Compound  Space group  Case  Method  Remark  Result  observed
FeCoPtNi  Pmmm  -  EAM (force field)  -  compression modulus 185 GPa  -
rock-salt HfN  Fm-3m  -  LDA  -  N(E) within ~0.2 eV of EF 0.310 states/eV per atom; average vF 10.80 10⁵ m/s  -
K2NiF4-type barium orthoplumbate(001) surface  -  t_film = 6.6 Å  HSE06@PBE  -  E_vac − E_CBM 2.06 eV  -
baddeleyite-type hafnia(001) surface  -  t_film = 10.6 Å  r2SCAN  -  specific surface energy 1.72 J m-2  -
As5O9Rb3  P31m  -  PBEsol  -  unit cell dimension a 8.346 Å; cell parameter along the c axis 5.830 Å  -
Hf2TiWSi8  C222  neutral Si vacancy (next to 2 Hf, 9 Si, 2 Ti and 1 W), 24-atom cell  PBE  -  N(E) within ~0.4 eV of EF 0.352 states/eV per atom  -
ferrous sulfide (FeS)  P4/nmm  -  rev-vdW-DF2  -  N(E) within ~0.2 eV of EF 0.528 states/eV per atom; average vF 3.122 10⁵ m/s  -
Mo4S5Se3  P3m1  -  LDA  -  theoretical width of the largest electronic gap close to EF 0.241 eV; theoretical energy gap between occupied and unoccupied states 0.241 eV  -
HfSSe  P3m1  two-dimensional crystal, 2-layer slab  HSE06  -  theoretical Eg^dir 2.371 eV  -
ruthenium metal (Ru)  Fm-3m  (110) surface plane, t_film = 9.3 Å  PBEsol  -  N(E) within ~0.2 eV of EF 1.334 states/eV per atom  -
silver rhenium technetium oxide Ag2ReTcO8  I-4  point defect V_Ag^× (site 1 of 2), 24-atom supercell, referenced to the pure elements  MACE-MPA-0 (machine-learned potential)  -  formation energy 0.54 eV  -
strontium calcium hydride SrCaH4  -  film with its surfaces parallel to the (010) planes, approximately 14 Å thick, indexed in the ordered unit cell, with F on the outermost H sites  LDA  -  E_vac − E_CBM 1.33 eV  -
simple cubic germanium  -  point defect Sn_Ge, 1/32 substitution  r2SCAN  -  N(E) within ~0.4 eV of EF 0.439 states/eV per atom  -
Hf2ZrSeS5  -  sheet  PET-OMAD-S (machine-learned potential)  -  mixing energy relative to isostructural Hf2ZrSe6 and Hf2ZrS6 sheets 0.787 meV/atom  -
zinc-blende cadmium telluride  -  -  PBE+D4  -  isotropic shear modulus μ (Hill approximation) 12.53 GPa; E_VRH 34.00 GPa; elastic stiffness coefficient c11 49.27 GPa; elastic stiffness coefficient c12 34.78 GPa; elastic stiffness coefficient c44 18.07 GPa; Voigt-Reuss-Hill Poisson ratio ν_VRH 0.357  shear modulus 14.2 GPa, Young's modulus 36.5 GPa, C11 53.3 GPa (zinc blende), C12 36.5 GPa (single crystal, 293 K, ultrasonic), C44 20.61 GPa (zinc blende, 77 K), Poisson's ratio 0.41 (zincblende)
Pt3In5Ga intermetallic  I-4m2  (100) surface plane, t_film = 4.5 Å  PBE  -  E_vac − EF 4.28 eV  -
CuSe  P4/nmm  sheet, 2 layers  PBE+D3(BJ)  -  N(E) within ~0.2 eV of EF 0.723 states/eV per atom  -
PdNiGe2  Pmn21  (100) surface, 3.6 Å film  r2SCAN  doubtful: it includes the strain energy of another functional's geometry  specific surface energy 1.16 J m-2  -
tungsten titanium oxide WTiO4  Cmmm  -  PBEsol  -  unit cell dimension a 6.622 Å; cell length b 6.851 Å; cell parameter along the c axis 2.834 Å; ρ_calc 7.637 g/cm^3; nearest-neighbor distance averaged over all atoms 1.968 Å; minimum nearest-neighbour distance 1.952 Å  -
Na3SSe5Y3  Cm  -  HSE06@PBE  -  theoretical energy gap 2.90 eV  -
PdNiSi2  Pmn21  (100) surface, 8.5 Å film  PBE  doubtful: it includes the strain energy of another functional's geometry  specific surface energy 1.57 J m-2  -
lead tin sulfide Pb3Sn2S5  C2/m  -  HSE06  -  theoretical energy gap 0.46 eV  -
cadmium iron cobalt bromide Cd2FeCoBr8  -  two-dimensional crystal  PBE  -  nearest-neighbor distance averaged over all atoms 2.655 Å; distance between the outermost atomic planes 3.125 Å; unit cell dimension a 7.748 Å; cell length b 13.71 Å; mean interatomic distance between iron and its 6 nearest neighbouring atoms 2.639 Å; mean interatomic distance between cobalt and its 6 nearest neighbouring atoms 2.635 Å  -
Li2MgCd intermetallic  Fm-3m  (110) surface plane, t_film = 11.8 Å  PBE  -  nearest-neighbor distance averaged over all atoms 2.862 Å; film thickness (nucleus to nucleus) 9.972 Å; minimum nearest-neighbour distance 2.806 Å  -